First-principles data

We ran HISS on interstitial O atom in the vicinity of the a-HfO$_2$/a-InGaZnO$_4$ interface (1.1 Å into the amorphous HfO2 from interface 2, bonded to 1 Hf + 1 O + 1 Zn at charge +2, bonded to 3 Hf at charge -2) (remark: one site in one model; its depth differs with its charge; the same calculation in HSE06 missed its lab check) and found that its transition level above valence band of amorphous InGaZnO4 (+2/0) is 1.64 eV.
We ran r²SCAN on HSE06 geometries on the $\mathrm{V_{Ga}}$-$\mathrm{Mn_{Ga}}$ complex in wurtzite gallium mononitride [P6$_3$mc] (charge -3, spin 2, about Cs symmetry, nucleus: Ga with 4 N at 1.90 to 1.95 Å, 3.23 Å from the atom with the most spin) (remark: may be spin-contaminated; the isotropic part lacks core polarization; in a test radical the isotropic part was over 25% off the all-electron value) and found that its isotropic ⁶⁹Ga hyperfine coupling a is 20.6 MHz and its axial ⁶⁹Ga hyperfine coupling b (A∥ = a + 2b) is 1.05 MHz.
We ran r²SCAN+rVV10 on one Kr atom in TiSi$_2$O$_6$ in the amorphous state (at rest in the lowest-energy site of one cell, centered 3.05 Å from the nearest atom of the pristine glass, shortest contact Kr–O 3.16 Å) (remark: a learned potential made the glass) and found that its harmonic wavenumber of the guest with the glass held still (highest mode) is 80 cm-1, its harmonic wavenumber of the guest with the glass held still (2nd highest mode) is 50 cm-1 and its harmonic wavenumber of the guest with the glass held still (3rd highest mode) is 40 cm-1.
When the gas-phase ligand exchange WO$_2$Cl$_2$ + CH$_3$C(O)OH → WO$_2$(CH$_3$C(O)O)Cl + HCl is calculated with transition-state theory with Eckart tunneling on r²SCAN-D4//ωB97X-D3(BJ) (remark: the same calculation in ωB97M-V missed its lab check on rates; a lower saddle may exist), the log10 of the rate constant in cm³ molecule⁻¹ s⁻¹ (100 °C, high-pressure limit) is -17.9, the log10 of the rate constant in cm³ molecule⁻¹ s⁻¹ (200 °C, high-pressure limit) is -17.3, the log10 of the rate constant in cm³ molecule⁻¹ s⁻¹ (300 °C, high-pressure limit) is -16.8 and the log10 of the rate constant in cm³ molecule⁻¹ s⁻¹ (400 °C, high-pressure limit) is -16.5.